First-principles data

compound  theory  equilibrium charge state at midgap [e]
Cl adatom at the Se surface of suspended single-layer Janus 2H-MoSSe  r2SCAN+rVV10  -1